cadmium(II) selenide (CdSe), 2D form
functional: DFT (PBE)
remark: doubtful
electron affinity: 4.8 eV

Sb2 Se1 Te2, 2D form
functional: HSEsol
remark: doubtful
electron affinity: 4.3 eV

S3 Se1 W2, 2D form, uniaxial strain of +1% in the sheet plane, transverse to the shortest primitive vector
functional: HSE06 hybrid DFT
remark: doubtful
electron affinity: 3.3 eV

GeSnS2Se2, sheet, -2.4% uniaxial strain along a shortest lattice vector
functional: HSEsol
electron affinity: 5.5 eV

hafnium(IV) sulfide (HfS2), 2D form
functional: DFT-LDA
electron affinity: 5.4 eV

diantimony trisulfide (Sb2S3), 2D form, under an in-plane biaxial strain of +1%
functional: HSE06 hybrid DFT
electron affinity: 4.6 eV

GST-124 (GeSb2Te4), 2D form, under an in-plane biaxial strain of +1.5%
functional: MS2
remark: doubtful
electron affinity: 4.4 eV

Mo1 Se4 W1, 2D form
functional: PBE0@PBE
electron affinity: 3.1 eV

Cd1 H4 Mg1 O4, 2D form, under an in-plane biaxial strain of +2%
functional: HSE06@PBE
electron affinity: 1.4 eV

Al2 Se1 Te1, 2D form
functional: HSE06@PBE
remark: doubtful
electron affinity: 3.4 eV

In1 Sb3 Se6, 2D form
functional: PBE+D3(BJ)
remark: doubtful
electron affinity: 4.6 eV

titanium(IV) selenide (TiSe2), 2D form, fixed TiS2 cell
functional: MS2
electron affinity: 5.5 eV

AuBr, sheet
functional: DFT (PBEsol)
electron affinity: 5.6 eV

hafnium(IV) selenide (HfSe2), 2D form, under an in-plane biaxial strain of -0.8%
functional: HSE06@PBE
electron affinity: 4.6 eV

platinum(IV) selenide (PtSe2), 2D form
functional: DFT-LDA
electron affinity: 4.6 eV

Al1 Sb1 Se2 Te1, 2D form
functional: HSE06 hybrid DFT
remark: doubtful
electron affinity: 4.1 eV